Calculated properties

cyclo[CH2CH2CHCHCH] adsorbed on Co(0001) was studied in rev-vdW-DF2, where its shortest C–Co bond length between adsorbate and surface equals 2.01 Å and its longest C–C bond in the adsorbed species equals 1.54 Å.